| formula | case | functional | scissile Rh–F bond distance [Å] | Rh-F MBO (bond broken on reaction) | scissile Si–Cl bond distance [Å] | Si-Cl MBO (bond broken on reaction) | Rh-Cl internuclear distance for the bond formed in going from reactants to products [Å] | Rh–Cl Mayer BO (bond made in the reaction) |
|---|---|---|---|---|---|---|---|---|
| transition state of the gas-phase ligand metathesis of RhF6 with SiCl4 yielding RhClF5 and SiCl3F | quartet path, step 1 of 2 | ωB97X-D3(BJ) | 2.02 | 0.39 | 3.04 | 0.16 | 4.14 | 0.00 |